First-principles data

Within r²SCAN, Mg at a symmetric tilt GB (Σ11, GB plane (113), rotation axis [11̄0]) in Mo (bcc) (substituting for Mo, 1.01 solute atoms per nm²) is found to have a minimum Mg-Mo distance of 2.80 Å, a Bader charge on the magnesium solute of 1.57 e and a segregation-induced normal expansion of the grain boundary, relative to the undecorated boundary of 0.02 Å.